First-principles data

When the gas-phase silylation ReF6 + SiHCl3 → Re(SiCl3)F5 + HF is calculated with PW6B95-D3(BJ)//ωB97X-D3(BJ) (remark: not checked against measurements; strong spin-orbit coupling is left out), the ΔrH(298 K) is 58.4 kJ mol⁻¹.
We ran ωB97M-V//ωB97X-D3(BJ) on the gas-phase abstraction Si(CH3)3(N(CH3)2) + O → Si(CH2)(CH3)2(N(CH3)2) + OH and found that its ΔrH(298 K) is -6.1 kJ mol⁻¹, its ΔG_rxn (100 °C, 1 bar) is -17.2 kJ mol⁻¹, its ΔG_rxn (200 °C, 1 bar) is -20.3 kJ mol⁻¹, its ΔG_rxn (300 °C, 1 bar) is -23.3 kJ mol⁻¹ and its ΔG_rxn (400 °C, 1 bar) is -26.4 kJ mol⁻¹.
When the gas-phase protolysis TiCpCl3 + HI → TiCl3I + CpH is calculated with CCSD(T)//ωB97X-D3(BJ) (remark: the same calculation in ωB97M-V missed its lab check on transition metals' reaction enthalpies), the ΔrH(298 K) is 42.9 kJ mol⁻¹.
We ran ωB97M-V//ωB97X-D3(BJ) on the oxidative addition Rh(CH₂CHCH₂)(CO)(g) + N₂H₄(g) → Rh(CH₂CHCH₂)(NH₂)₂(CO)(g) (remark: this method missed its lab check on transition metals' reaction enthalpies; a species has a lower, rearranged form) and found that its ΔrH(298 K) is -97.3 kJ mol⁻¹, its ΔG_rxn (100 °C, 1 bar) is -30.8 kJ mol⁻¹, its ΔG_rxn (200 °C, 1 bar) is -13.3 kJ mol⁻¹, its ΔG_rxn (300 °C, 1 bar) is 4.0 kJ mol⁻¹ and its ΔG_rxn (400 °C, 1 bar) is 20.9 kJ mol⁻¹.